Compound & Symmetry & System & Theory & Remark & Result & measured \\
\hline
Hf2TiSe6 & No. 162 & 2D sheet, 4 layers & r²SCAN+rVV10 & - & ionisation energy 5.67 eV & - \\
Nb2MoGa2 & P4/mbm & (101) surface, 6.2 Å film & HSE06 hybrid DFT & doubtful: it includes the strain energy of another functional's geometry & surface energy σ 2.42 J/m2 & - \\
Cd2ZnWO6 (010) & No. 14 & 11.0 Å film & HSE12 & - & conduction band minimum below the vacuum level 3.68 eV & - \\
ζ-Cu10Sn3 & No. 176 & - & DFT-LDA & - & mean density of states in a window of roughly ±0.4 eV centred on E_F 0.219 states/eV per atom & - \\
Ir3InAl2 (110) & No. 123 & 8.4 Å film & HSE06 hybrid DFT & - & calculated E_g 0.00 eV & - \\
WMn2 & No. 227 & titanium substituting for manganese, 1 in 16 & r2SCAN meta-GGA & - & energy of substitution 0.11 eV & - \\
Sc3AsTe3 & No. 11 & - & DFT-LDA & - & mean density of states in a window of roughly ±0.4 eV centred on E_F 0.234 states/eV per atom & - \\
LaPtRhGe2 & - & (100) film, about 8 Å thick (on the ordered crystal's own axes), with Ir for the outermost Pt & DFT (PBEsol) & - & electron work function 4.00 eV & - \\
Sc3As2S & - & (010)-cut slab, about 8 Å thick, with Ga for the outermost Sc & DFT (PBEsol) & - & average nearest-neighbor distance ⟨d_NN⟩ 2.613 angstrom; separation of the outermost nuclei along the surface normal 5.654 angstrom; distance from a substituted site to the nearest host atom in the film 2.575 angstrom & - \\
Ag5Cu3 & R3m & - & r2SCAN meta-GGA & - & ΔE_f 0.10 eV per atom & - \\
cristobalite-type germanium(IV) oxide & No. 92 & lead substituting for germanium, 1 in 8 & mBJ & - & calculated widest DOS gap near the Fermi level E_F 4.173 eV; calculated highest occupied to lowest unoccupied eigenvalue gap 4.173 eV & undoped GeO2 (rutile, P42/mnm): optical gap 5.35 eV (direct-allowed transition) \\
Pb4SnSSe4 & I4/m & (100) surface, 9.5 Å film & PET-OMat-S (machine-learned potential) & - & surface energy σ 0.23 J/m2 & - \\
Ti2TaRuAl4 & No. 25 & neutral titanium on the tantalum site, 32-atom cell & TASK & - & mean density of states in a window of roughly ±0.4 eV centred on E_F 0.577 states/eV per atom & - \\
ZrGaSe & P4/nmm & (100) surface, 9.1 Å film & HSE06 hybrid DFT & - & electron work function 4.17 eV & - \\
MgLaNi2As2 & No. 12 & cadmium substituting for magnesium, 1 in 4 & PBEsol+DMFT & - & maximum dynamically screened moment of a d shell in the paramagnetic state 0.085 μ_B; maximum short-time (τ = 0) d-shell moment 0.945 μ_B & - \\
Ag6InAl (11-20) & No. 148 & 11.5 Å film & DFT-LDA & - & mean density of states in a window of roughly ±0.2 eV centred on E_F 0.276 states/eV per atom & - \\